Simulation summary

1. Zn6Ti13O32 (R3): HSE06 formation energy -2.80 eV/atom
2. CsNd12Te14 (Pmm2): r2SCAN+rVV10 (remark: 4f moments left out) net magnetic moment 0.00 μB/atom
3. CaCu3Pt4O12 (Im-3): r2SCAN+U formation energy -1.01 eV/atom
4. Sc₃Ti₂Pt₃ (P6₃/mcm, #193): r²SCAN volume 18.3 Å³/atom